Within r²SCAN+rVV10, hcp Os(0001) grown on trigonal Ge2As2Te5(0001) is found to have a shortest distance across the interface of 2.63 Å and an interface dipole potential of 1.18 eV.
Within r²SCAN with HSE06 band edges, RhIn deposited on SiGe(110) (remark: this method failed its lab check) is found to have a Schottky barrier to the conduction band of 0.77 eV and a Schottky barrier to the valence band of 0.26 eV.
Within r2SCAN meta-GGA, Y3Nb on amorphous HfO2 (remark: a learned potential made the glass; this method failed a lab check: effective work function on HfO₂) is found to have an effective workfunction Φ_eff of 3.195 eV.
the In(101)/SnO2(101) (rutile type) interface was studied in r²SCAN+rVV10 with HSE06 band edges, where its Schottky barrier to the conduction band equals -0.09 eV.